DFT results

* Ca4MnO5 (C2/m): r²SCAN+U maximum local moment m_max 4.31 μB, magnetisation μ_0M 0.00 T, energy gain of the FM state over the most stable alternative spin configuration -5 meV per magnetic atom